formula & symmetry & system & theory & remark & result \\
\hline
monoclinic gallium oxide & - & nearest-neighbor F_O–V_Ga pair, charge -1, spin 1/2, on the Ga site with 4 O at a mean 1.84 Å and the O site with 3 Ga at a mean 1.91 Å, about Cs symmetry, nucleus: O with 4 Ga at 1.88 to 2.10 Å, 2.73 Å from the atom with the most spin, mean of 2 alike & r²SCAN on HSE06 geometries & - & CQ(¹⁷O) -2.15 MHz; ∫(ρ↑ − ρ↓) dV over the atom's Voronoi cell 0.030 electrons \\
InGaZnO4 (IGZO) & #10 & nearest-neighbor N_O–V_In pair, Ga and Zn ordered in rows, charge 0, spin 1, on the In site with 6 O at a mean 2.19 Å and the O site with 1 Ga and 3 In at a mean 2.15 Å, about C1 symmetry, nucleus: O with 2 Ga at 1.87 to 2.19 Å and 2 Zn at 1.95 to 1.97 Å, 3.06 Å from the atom with the most spin & PBEsol on HSE06 geometries & the sign means little, as η is near 1 & CQ(¹⁷O) 2.50 MHz \\
alpha-quartz silica & - & nearest-neighbor C_Si–P_Si pair, charge 0, spin 1/2, about C1 symmetry, nucleus: O with 1 C at 1.35 Å and 1 Si at 1.61 Å, 1.35 Å from the atom with the most spin & r²SCAN on HSE06 geometries & this charge is never the stable one & CQ(¹⁷O) -9.97 MHz; ∫(ρ↑ − ρ↓) dV over the atom's Voronoi cell 0.084 electrons \\
rutile germanium dioxide & #136 & nearest-neighbor V_Ge–V_O pair, charge -1, spin 1/2, about Cs symmetry, nucleus: O with 2 Ge at 1.78 Å, 2.78 Å from the atom with the most spin, mean of 2 alike & r²SCAN on HSE06 geometries & the sign means little, as η is near 1 & CQ(¹⁷O) -6.37 MHz \\
anatase (titanium dioxide) & - & N_O, charge 0, spin 1/2, about C2v symmetry, nucleus: O with 3 Ti at 1.92 to 1.99 Å, 3.12 Å from the atom with the most spin, mean of 2 alike & HSE06 hybrid DFT & this charge is never the stable one; the sign means little, as η is near 1 & CQ(¹⁷O) -1.19 MHz; asymmetry of the EFG tensor 0.97 \\
bixbyite In2O3 & Ia-3 & Si on In's site next to interstitial O, charge 0, spin 1/2, on the In site with 6 O at a mean 2.19 Å, about C1 symmetry, nucleus: O with 1 Si at 1.62 Å and 1 In at 2.47 Å, part of the defect, 2.09 Å from the atom with the most spin & DD-PBE0 on HSE06 geometries & this charge is never the stable one; the sign means little, as η is near 1 & CQ(¹⁷O) 4.49 MHz \\
monoclinic hafnium oxide & #14 & Cu_Hf, charge -2, spin 1/2, about C1 symmetry, nucleus: O with 1 Cu at 1.91 Å and 2 Hf at 1.99 to 2.09 Å, 1.91 Å from the atom with the most spin & r²SCAN on HSE06 geometries & - & CQ(¹⁷O) -2.64 MHz; ∫(ρ↑ − ρ↓) dV over the atom's Voronoi cell 0.072 electrons \\
HfZrO4 (HZO) & #7 & La_Hf, polar orthorhombic phase, Hf and Zr in alternate (001) planes, charge +1, spin 1, about C1 symmetry, nucleus: O with 2 Hf at 2.14 to 2.20 Å, 1 Zr at 2.28 Å and 1 O at 2.31 Å, with the most spin & r²SCAN on HSE06 geometries & a lower, rearranged state exists; the defect's images may have set the spin's place & CQ(¹⁷O) -8.24 MHz; ∫(ρ↑ − ρ↓) dV over the atom's Voronoi cell 0.547 electrons \\
sinoite (disilicon dinitride oxide) & - & Zn_Si, charge 0, spin 1, about C1 symmetry, nucleus: O with 2 Si at 1.61 to 1.63 Å, 2.66 Å from the atom with the most spin & r²SCAN on HSE06 geometries & - & CQ(¹⁷O) -4.80 MHz; ∫(ρ↑ − ρ↓) dV over the atom's Voronoi cell 0.025 electrons \\
m-zirconia & - & La_Zr, charge +2, spin 3/2, about C1 symmetry, nucleus: O with 3 Zr at 2.16 to 2.30 Å and 1 O at 2.39 Å, with the most spin & r²SCAN on HSE06 geometries & a lower, rearranged state exists & CQ(¹⁷O) -12.3 MHz; ∫(ρ↑ − ρ↓) dV over the atom's Voronoi cell 0.709 electrons \\
hafnon (hafnium silicate) & - & nearest-neighbor V_O–V_O pair, charge -1, spin 1/2, about C1 symmetry, nucleus: O with 1 Si at 1.70 Å and 2 Hf at 2.08 to 2.22 Å, 4.08 Å from the atom with the most spin & r²SCAN on HSE06 geometries & this charge is never the stable one; the sign means little, as η is near 1 & CQ(¹⁷O) -2.78 MHz \\
α-alumina & - & nearest-neighbor C_Al–V_Al pair, charge +3, spin 5/2, about C1 symmetry, nucleus: O with 4 Al at 1.87 to 1.98 Å, 4.9 Å from the atom with the most spin, mean of 2 alike & r²SCAN on HSE06 geometries & - & CQ(¹⁷O) 3.08 MHz; ∫(ρ↑ − ρ↓) dV over the atom's Voronoi cell 0.151 electrons \\